{"formula": "orthorhombic ScPt2Si", "sg": "Cmcm", "xc": "HSE06", "calculated band gap [eV]": 0.00}